At the ωB97M-V/SMD//B3LYP-D4 level, the aqueous cleavage of the Si-O bond of SiF2-O in the ring SiF2O(SiH2O)3 (a cluster model of SiO2) by OH⁻ (3 further explicit waters, etchant at 1 mol/L, associative path) (remark: this method missed its lab check) shows an E_elec(RC) rel. to isolated reactants of -38.3 kJ mol⁻¹, an electronic energy of the first saddle point (Si–O bond making with H transfer) relative to the separated-reactant asymptote of -38.8 kJ mol⁻¹, a ΔE_el(separated reactants → intermediate adduct) of -151.7 kJ mol⁻¹, an electronic energy of TS2 (Si-O bond cleavage) relative to the separated reactants of -78.5 kJ mol⁻¹ and a ΔE_elec of the product complex vs. separated reactants of -140.4 kJ mol⁻¹.

At the r2SCAN meta-GGA level, an iron interstitial (Fe(i)) in cubic BAs shows a net atomic charge of Fe from Bader analysis, defect charge state +1 of 0.55 e and a net atomic charge of Fe from Bader analysis, defect charge state 0 of 0.38 e.